Calculated properties

hydroxylated monoclinic HfO2(-111), with 2.3 terminal OH and 2.3 bridging OH per nm², surface O atom (bonded to 3 Hf, and to Si of the adsorbate; 1.4 Å below the adsorbate-free surface's top heavy atom) beside the adsorbed product of the step O-H* + SiH3(NSi2H6) → O-SiH3* + disilazane, coverage 0.76 per nm² by r²SCAN ΔSCF on r²SCAN+rVV10 geometries (remark: its lab check passed, but had no case like this; the product may have lower forms) → core-level O 1s binding energy (from the vacuum level of the adsorbate-free surface, calibrated to one measured line) 535.80 eV, core-level O 1s binding-energy shift (relative to the substrate's own line) 0.60 eV, initial-state part of the O 1s shift (relative to the substrate's own line) 0.15 eV, final-state (screening) part of the O 1s shift (relative to the substrate's own line) 0.45 eV
pristine bixbyite-type In2O3(111), surface O atom (bonded to 3 In, and to Xe of the adsorbate; 0.1 Å above the adsorbate-free surface's top heavy atom) beside reacted XeF2 (split into FXe (on O) and F (on In)), coverage = 0.56/nm2 by HSE06 ΔSCF on r²SCAN+rVV10 geometries (remark: its lab check passed, but had no case like this; other products may be lower) → core-level O 1s binding energy (from the vacuum level of the adsorbate-free surface, calibrated to one measured line) 535.88 eV, core-level O 1s binding-energy shift (relative to the substrate's own line) 0.98 eV
(110) surface of GaAs with one OH group bound to each outermost gallium atom and one hydrogen atom to each outermost arsenic atom, surface O atom (bonded to Ga, and to Si of the adsorbate; 0.1 Å below the adsorbate-free surface's top heavy atom) beside the adsorbed product of the step O-H* + SiH3(NiPr2) → O-SiH3* + HNiPr2, coverage = 0.74/nm2 by r²SCAN ΔSCF on r²SCAN+rVV10 geometries (remark: its lab check passed, but had no case like this; the surface is metastable, as it has a lower form; the product may have lower forms) → core-level O 1s binding energy (from the vacuum level of the adsorbate-free surface, calibrated to one measured line) 535.38 eV
hydroxylated α-quartz SiO2(10-10) with 7.6 vicinal silanol groups per nm², surface O atom (bonded to H and Si, and to Al of the adsorbate; donating an H bond to O; level with the adsorbate-free surface's top heavy atom) beside the adsorbed product of the step O-H* + AlMe3 → O-AlMe2* + CH4, coverage = 0.76/nm2 by PBEsol ΔSCF on r²SCAN+rVV10 geometries (remark: its lab check passed, but had no case like this; the product may have lower forms) → core-level O 1s binding energy (from the vacuum level of the adsorbate-free surface, calibrated to one measured line) 539.15 eV, core-level O 1s binding-energy shift (relative to the substrate's own line) 1.07 eV
amorphous Al2O3 bearing 7.2 fluorine atoms per square nanometer, surface O atom (bonded to 3 Al; 3.7 Å below the adsorbate-free surface's top heavy atom) beside intact adsorbed AlMe2(OiPr), coverage = 0.90/nm2 by r²SCAN ΔSCF on r²SCAN+rVV10 geometries (remark: its lab check passed, but had no case like this; one small patch, and a learned potential made the glass; the surface is metastable, as it has a lower form; a bond of the surface opens) → core-level O 1s binding energy (from the vacuum level of the adsorbate-free surface, calibrated to one measured line) 537.48 eV, core-level O 1s binding-energy shift (relative to the substrate's own line) -0.24 eV, initial-state part of the O 1s shift (relative to the substrate's own line) -0.35 eV, final-state (screening) part of the O 1s shift (relative to the substrate's own line) 0.11 eV
(0001)-oriented hexagonal La2O3 with a hydroxylated surface carrying 10.0 OH sites per nm², surface O atom (bonded to H and 2 La; accepting an H bond from O; 0.2 Å above the adsorbate-free surface's top heavy atom) beside intact adsorbed MeOH, coverage = 0.83/nm2 by PBEsol ΔSCF on r²SCAN+rVV10 geometries (remark: its lab check passed, but had no case like this; one of several forms of this termination; the surface is metastable, as it has a lower form; a bond of the surface opens; a little less sure, as it converged slowly) → core-level O 1s binding energy (from the vacuum level of the adsorbate-free surface, calibrated to one measured line) 534.92 eV
(001)-oriented anatase TiO2 after surface hydroxylation (4.7 × 10¹⁴ terminal OH groups/cm²), surface O atom (bonded to O and 3 Ti; 2.0 Å below the adsorbate-free surface's top heavy atom) beside reacted XeF2 (split into Xe (with no bond to the surface) and 2 × F (on Ti)), coverage = 0.78/nm2 by PBEsol ΔSCF on r²SCAN+rVV10 geometries (remark: its lab check passed, but had no case like this; the real surface's full reconstruction is left out; other products may be lower) → core-level O 1s binding energy (from the vacuum level of the adsorbate-free surface, calibrated to one measured line) 538.21 eV, core-level O 1s binding-energy shift (relative to the substrate's own line) 2.52 eV
Ru(0001), with a quarter layer of O in hcp hollows (2×2), O atom (bonded to C and Si, and to Ru of the surface; one of 2 alike) of intact adsorbed (3-aminopropyl)triethoxysilane, coverage 0.57 per nm² by PBEsol ΔSCF on r²SCAN+rVV10 geometries (remark: its lab check passed, but had no case like this) → core-level O 1s binding energy (from the Fermi level, calibrated to one measured line) 532.35 eV
bare w-ZnO(10-10), O atom (in C3H7O; bonded to C, and to 2 Zn of the surface) of the adsorbed product of the step Ti(OiPr)4 → Ti(OiPr)3* + OiPr*, coverage = 0.75/nm2 by PBEsol ΔSCF on r²SCAN+rVV10 geometries (remark: its lab check passed, but had no case like this; the product may have lower forms) → core-level O 1s binding energy (from the vacuum level of the adsorbate-free surface, calibrated to one measured line) 535.86 eV, core-level O 1s binding-energy shift (relative to the substrate's own line) 0.24 eV
H-capped Si(110) with H bonded 1:1 to the top-layer Si atoms, O atom (bonded to Ru; one of 2 alike) of intact adsorbed RuO4, coverage = 0.80/nm2 by HSE06 ΔSCF on r²SCAN+rVV10 geometries (remark: its lab check passed, but had no case like this; at best metastable, as a reacted form is lower; a bond of the surface opens; less sure, as electrons probably drifted into a level that the hole pulls down) → core-level O 1s binding energy (from the vacuum level of the adsorbate-free surface, calibrated to one measured line) 535.32 eV